Calculated properties

transition-state theory on r2SCAN+rVV10 predicts that HfCl4 adsorbed on a full inhibitor layer of aniline (bound by aniline → C6H6N* + H*; 1.4 per nm²), less one molecule per cell, on dried a-SiO$_{2}$ with strained, exposed Si sites and 1.4 free OH/nm² (1.45 nm² of surface per supercell) (remark: not checked against measurements; one patch of a glass that a learned potential made; the slab has a lower form; with estimated vibrations) has an Arrhenius activation energy of molecular desorption at 250 °C of 1.38 eV, a log10 of the prefactor of molecular desorption in s⁻¹ at 250 °C of 17.5, a log10 of the rate constant for non-dissociative desorption in s⁻¹ at 150 °C of 1.0, a log10 of the rate constant for non-dissociative desorption in s⁻¹ at 250 °C of 4.2 and a log10 of the rate constant for non-dissociative desorption in s⁻¹ at 350 °C of 6.3. transition-state theory on r2SCAN+rVV10 gives bis(ethylcyclopentadienyl)ruthenium adsorbed on a full inhibitor layer of methanethiol (bound by MeSH → CH3S* + ½ H2; 6.2 per nm²) on clean TiN(100) (1.78 nm² of surface per supercell) (remark: not checked against measurements; with estimated vibrations) an Arrhenius activation energy of molecular desorption at 250 °C of 0.65 eV, a log10 of the prefactor of molecular desorption in s⁻¹ at 250 °C of 18.2, a log10 of the rate constant for non-dissociative desorption in s⁻¹ at 150 °C of 10.4, a log10 of the rate constant for non-dissociative desorption in s⁻¹ at 250 °C of 11.9 and a log10 of the rate constant for non-dissociative desorption in s⁻¹ at 350 °C of 12.9. transition-state theory on optB88-vdW//r2SCAN+rVV10 predicts that bis(ethylcyclopentadienyl)ruthenium adsorbed on a full inhibitor layer of acetic acid (bound by AcOH + NH2* → C2H3O2* + NH3; 4.3 per nm²) on amorphous Si$_{3}$N$_{4}$ surface with 4.3 NH$_{2}$ nm⁻² and 4.3 NH nm⁻² (1.16 nm² of surface per supercell) (remark: not checked against measurements; one patch of a glass that a learned potential made; the slab has a lower form; with estimated vibrations) has an Arrhenius activation energy of molecular desorption at 250 °C of 0.93 eV, a log10 of the rate constant for non-dissociative desorption in s⁻¹ at 150 °C of 7.1, a log10 of the rate constant for non-dissociative desorption in s⁻¹ at 250 °C of 9.3 and a log10 of the rate constant for non-dissociative desorption in s⁻¹ at 350 °C of 10.7. transition-state theory on optB88-vdW//r2SCAN+rVV10 predicts that bis(ethylcyclopentadienyl)ruthenium adsorbed on a full inhibitor layer of 3-hexyne (bound by hexyne → C6H9* + ½ H2; 3.4 per nm²), less one molecule per cell, on bare W(110) (1.48 nm² cell) (remark: not checked against measurements; with estimated vibrations) has an Arrhenius activation energy of molecular desorption at 250 °C of 0.95 eV, a log10 of the rate constant for non-dissociative desorption in s⁻¹ at 150 °C of 6.9, a log10 of the rate constant for non-dissociative desorption in s⁻¹ at 250 °C of 9.1 and a log10 of the rate constant for non-dissociative desorption in s⁻¹ at 350 °C of 10.5. transition-state theory on r2SCAN+rVV10 predicts that methoxo(methyl)bis(methylcyclopentadienyl)hafnium adsorbed on a full inhibitor layer of (dimethylamino)trimethylsilane (bound by SiMe3(NMe2) → SiC5H14N* + ½ H2; 1.9 per nm²), less one molecule per cell, on bare Ru(0001) (1.57 nm² cell) (remark: not checked against measurements; with estimated vibrations) has an Arrhenius activation energy of molecular desorption at 250 °C of 1.55 eV, a log10 of the prefactor of molecular desorption in s⁻¹ at 250 °C of 21.4, a log10 of the rate constant for non-dissociative desorption in s⁻¹ at 150 °C of 2.9, a log10 of the rate constant for non-dissociative desorption in s⁻¹ at 250 °C of 6.5 and a log10 of the rate constant for non-dissociative desorption in s⁻¹ at 350 °C of 8.8. transition-state theory on ωB97M-V//r2SCAN+rVV10 predicts that bis(ethylcyclopentadienyl)ruthenium adsorbed on a full inhibitor layer of butylphosphonic acid (bound by BuPO3H2 + OH* → PC4H10O3* + H2O; 3.3 per nm²) on non-crystalline HfO$_{2}$ with 6.7 surface OH groups per square nanometer (1.19 nm² of surface per supercell) (remark: not checked against measurements; one patch of a glass that a learned potential made; with estimated vibrations) has an Arrhenius activation energy of molecular desorption at 250 °C of 0.82 eV, a log10 of the rate constant for non-dissociative desorption in s⁻¹ at 150 °C of 8.4, a log10 of the rate constant for non-dissociative desorption in s⁻¹ at 250 °C of 10.3 and a log10 of the rate constant for non-dissociative desorption in s⁻¹ at 350 °C of 11.6. transition-state theory on optB88-vdW//r2SCAN+rVV10 predicts that tricarbonyl(trimethylenemethane)ruthenium adsorbed on a full inhibitor layer of 3-hexyne (bound by hexyne → C6H9* + ½ H2; 3.3 per nm²), less one molecule per cell, on clean Mo(110) (1.54 nm² of surface per supercell) (remark: not checked against measurements; with estimated vibrations) has an Arrhenius activation energy of molecular desorption at 250 °C of 1.48 eV, a log10 of the rate constant for non-dissociative desorption in s⁻¹ at 150 °C of 2.4, a log10 of the rate constant for non-dissociative desorption in s⁻¹ at 250 °C of 5.8 and a log10 of the rate constant for non-dissociative desorption in s⁻¹ at 350 °C of 8.0. transition-state theory on optB88-vdW//r2SCAN+rVV10 gives RuO4 adsorbed on amorphous Al$_{2}$O$_{3}$ bearing 7.2 fluorine atoms per square nanometer (1.11 nm² of surface per supercell) (remark: not checked against measurements; one patch of a glass that a learned potential made; the slab has a lower form) an Arrhenius activation energy of molecular desorption at 250 °C of 0.79 eV, a log10 of the rate constant for non-dissociative desorption in s⁻¹ at 150 °C of 6.6, a log10 of the rate constant for non-dissociative desorption in s⁻¹ at 250 °C of 8.5, a log10 of the rate constant for non-dissociative desorption in s⁻¹ at 350 °C of 9.7 and a log10 of the rate constant for non-dissociative desorption in s⁻¹ at 450 °C of 10.5. transition-state theory on ωB97M-V//r2SCAN+rVV10 gives H2O adsorbed on a full inhibitor layer of acetic acid (bound by AcOH + OH* → C2H3O2* + H2O; 3.9 per nm²) on non-crystalline Ta$_{2}$O$_{5}$ with 4.7 surface OH groups per square nanometer (1.27 nm² of surface per supercell) (remark: r2SCAN+rVV10 missed its lab check on layers' densities and losses; includes a rearrangement of the surface; one patch of a glass that a learned potential made; the reference surface relaxed to a lower form; the slab has a lower form) an Arrhenius activation energy of molecular desorption at 250 °C of 0.95 eV, a log10 of the rate constant for non-dissociative desorption in s⁻¹ at 150 °C of 6.0, a log10 of the rate constant for non-dissociative desorption in s⁻¹ at 250 °C of 8.1, a log10 of the rate constant for non-dissociative desorption in s⁻¹ at 350 °C of 9.6 and a log10 of the rate constant for non-dissociative desorption in s⁻¹ at 450 °C of 10.6. transition-state theory on HSE06-D3(BJ)//r2SCAN+rVV10 gives MoF6 adsorbed on amorphous TiO2 with 4.1 OH per nm² (1.46 nm² cell) (remark: not checked against measurements; one patch of a glass that a learned potential made) an Arrhenius activation energy of molecular desorption at 250 °C of 0.74 eV, a log10 of the rate constant for non-dissociative desorption in s⁻¹ at 150 °C of 9.4, a log10 of the rate constant for non-dissociative desorption in s⁻¹ at 250 °C of 11.1, a log10 of the rate constant for non-dissociative desorption in s⁻¹ at 350 °C of 12.2 and a log10 of the rate constant for non-dissociative desorption in s⁻¹ at 450 °C of 13.0.